{"compound": "Al2 Bi1 Ti4", "space_group": "I4/mmm", "method": "r2SCAN", "bulk modulus [GPa]": 102}
{"compound": "VO2F·H2O", "space_group": "P1", "method": "r2SCAN+rVV10", "shear modulus [GPa]": 29, "Young's modulus [GPa]": 70}
{"compound": "Ir1 Mn1 Se1", "space_group": "F-43m", "method": "r2SCAN", "density [g/cm³]": 10.25, "energy above competing phases [meV/atom]": 503, "cohesive energy [eV/atom]": 4.42, "states at Fermi level [per eV per atom]": 0.47}
{"compound": "L10 PdAg", "method": "r2SCAN+rVV10", "calculated band gap [eV]": 0.0}